Computed values

LDA run on Mo in the Cu (fcc) Σ27 (115)[1-10] symmetric tilt grain boundary, taking the place of copper atoms, 1.0 solute atoms per square nanometre (remark: may depend on the cell's size; the functionals differ on the solute's moment) finished: magnetic moment of the Mo solute = 0.00 μB